Within rev-vdW-DF2, Al(hfac)(CH3) adsorbed on Ru(0001) (hfac: hexafluoroacetylacetonate) is found to have a shortest Al–Ru bond length between adsorbate and surface of 2.69 Å, a shortest O–Ru bond length between adsorbate and surface of 2.12 Å, a shortest C–Ru bond length between adsorbate and surface of 2.17 Å, an intramolecular Al–C bond length of the adsorbed species of 1.95 Å, a max. Al-O bond length (adsorbate) of 1.86 Å and a max. O-C bond length (adsorbate) of 1.42 Å.
a shorted capacitor of tetragonal (P4mm) BaTiO3 (001) between Ru-ended RuAl(001) electrodes (16 cation planes thick, ending in TiO2 below and BaO above, CsCl-type RuAl strained to fit the film, abrupt single-domain model, polarized toward the top interface, planes counted from the interface that the polarization points away from) was studied in r²SCAN+rVV10 (remark: not checked against measurements; the electrode is strained by up to 5.9%), where its average cation Bader charge in cation layer 7 equals 2.30 e, its average cation Bader charge in cation layer 8 equals 1.56 e, its average cation Bader charge in cation layer 9 equals 2.30 e, its average cation Bader charge in cation layer 10 equals 1.56 e, its average cation Bader charge in cation layer 11 equals 2.30 e and its average cation Bader charge in cation layer 12 equals 1.56 e.
A free-standing (010) slab, 0.9 nm thick, of PtSi in Pnma, No. 62 (5 ML thick) was studied in r2SCAN (remark: this method missed its lab check on elements' work functions), where its Φ equals 5.02 eV.
the gas-phase reaction Ge(NMe2)2 → GeH(NMe2) + MeN=CH2 was studied in transition-state theory on ωB97M-V//PBE0-D3(BJ) (remark: not checked against measurements), where its base-10 logarithm of the high-pressure limiting rate constant (in s⁻¹) at 200 °C equals -4.0, its base-10 logarithm of the high-pressure limiting rate constant (in s⁻¹) at 300 °C equals -0.9 and its base-10 logarithm of the high-pressure limiting rate constant (in s⁻¹) at 400 °C equals 1.3.
Within harmonic transition-state theory on RPBE//rev-vdW-DF2, CH3N(CH3)NH* → N(CH3)2* + NH* on TaN(10-11) (ε phase, N-term.) is found to have a log10(kf/s⁻¹) at 200 °C of 13.0, a log10(kf/s⁻¹) at 300 °C of 13.1, a log10(kf/s⁻¹) at 400 °C of 13.1 and a log10 of the reverse rate constant in s⁻¹ at 300 °C, per site at unit coverages of -13.0.
An O atom (bonded to 1 In, 1 Ga and 2 Zn; 3.49 Å from the defect) at interstitial H (charge -1; as a hydroxyl; nearest metals Ga at 2.5 Å, In at 2.7 Å, Zn at 3.0 Å, In at 3.4 Å and In at 3.5 Å) in non-crystalline InGaZnO4 formed by cooling at 270 kelvin per picosecond was studied in HSE06 on r²SCAN geometries (remark: such values missed their lab check; a learned potential made the glass; it may ionize in a larger cell; metals trap two of the electrons, and in HSE06 such forms are almost never as stable as charge +1; the sign means little, as η is near 1), where its ¹⁷O NMR quadrupolar coupling parameter C_Q equals -3.55 MHz.
*Al(CH3)I2 → *Al(CH3)I + *I over Mo(111) was studied in harmonic transition-state theory on optB88-vdW//rev-vdW-DF2 (remark: the same calculation in rev-vdW-DF2 missed its lab check on barriers), where its log10(kf/s⁻¹) at 200 °C equals 11.6, its log10(kf/s⁻¹) at 300 °C equals 11.7, its log10(kf/s⁻¹) at 400 °C equals 11.8, its log10 of the reverse rate constant in s⁻¹ at 300 °C, per site at unit coverages equals 6.8 and its log10 of the fraction of gas-phase collisions with the surface that lead to reaction at 300 °C equals 0.0.
RhCl(CO)* → RhCl* + CO* on Rh(111) precovered with 4.0 I atoms/nm² (lateral cell area: 1.01 nm²) was studied in harmonic transition-state theory on r²SCAN+rVV10//rev-vdW-DF2 (remark: the same calculation in rev-vdW-DF2 missed its lab check on clean surfaces' barriers; the barrier may be too high, as the path starts above the reactants' lowest state; the saddle has no imaginary mode on a rigid slab; the slab's lower magnetic state isn't used), where its log10(kf/s⁻¹) at 200 °C equals 5.5, its log10(kf/s⁻¹) at 300 °C equals 6.7, its log10(kf/s⁻¹) at 400 °C equals 7.6 and its log10 of the reverse rate constant in s⁻¹ at 300 °C, per site at unit coverages equals 8.3.
Within r²SCAN+rVV10, wurtzite GaN doped with Mg on 12.5% of cation sites and charge-compensated by vacancies on 4.17% of the N sites (cell and ions relaxed to zero stress, single Ga42Mg6N46 SQS cell) is found to have a ρ of 5.538 g/cm³, an effective frequency of polar phonons polarised perpendicular to c of 541 cm^-1 and an effective polar phonon frequency along c of 508 cm^-1.
the reaction IrCp(CO)2* + H* → Ir(CO)2* + CpH* on Al/Ir-terminated IrAl(110) was studied in r²SCAN+rVV10//rev-vdW-DF2 (remark: this method puts whole depositions too far uphill), where its reaction energy with each species adsorbed separately equals -0.30 eV.
Within B3LYP-D4/C-PCM with 12 explicit outer waters, aqueous [RhCl6]³⁻ (octahedral, singlet) is found to have an average rhodium–chlorine bond length of 2.403 Å, a number of hydrogen bonds donated to outer-sphere water molecules of 0.00 and a total number of HBs accepted from the outer solvating waters of 12.
A Cl atom (bonded to Si, and to Cu of the surface) of intact adsorbed SiMe3Cl on bare Cu(111) (coverage 1.14 per nm²) was studied in r²SCAN on r²SCAN+rVV10 geometries, where its ground-state Bader charge of Cl equals -0.77 e.
the reaction CH3NH* → CH2NH* + H* on Al-terminated Al3Ta(110) was studied in optB88-vdW//rev-vdW-DF2 (remark: not checked against measurements), where its reaction energy with each species adsorbed separately equals 1.20 eV.
Within HSE06, migration of the sulfur interstitial in α-quartz SiO2 in P3_221, No. 154 (path: the lowest for long-range travel along one line, charge -2) (remark: a rival form or path lies close; not checked against measurements) is found to have a lowest eigenvalue of the saddle-point elastic dipole tensor relative to the orientation-averaged ground state (positive for lattice expansion) of -2.2 eV, a ΔP2 (ΔP1 ≤ ΔP2 ≤ ΔP3), principal values of the saddle-point elastic dipole minus the orientation-averaged ground-state dipole, positive = expansive of 2.5 eV and a largest principal value of the saddle-point elastic dipole tensor relative to the orientationally averaged ground-state dipole tensor (positive for lattice expansion) of 4.3 eV.
incoming O atom adsorbed on Ir(111) with 2.9 PF3 per nm² already on the surface (lateral cell area: 1.03 nm²) was studied in rev-vdW-DF2, where its q_Bader(ads) equals -0.77 e, its ΔWF on adsorption equals 0.03 eV and its highest unscaled harmonic adsorbate frequency ω_max equals 496 cm^-1.
MgO in the rock-salt structure with Be occupying 4 of the 16 Mg sites in the cell (coherent (001) epilayer on TiN, single SQS cell with P1 symmetry) was studied in r²SCAN+rVV10 (remark: not checked against measurements), where its strain energy with respect to the stress-free structure equals 7.8 meV per formula unit, its average in-plane normal stress (positive in tension) equals 4.1 GPa and its biaxial strain (positive = tensile) equals 1.64 %.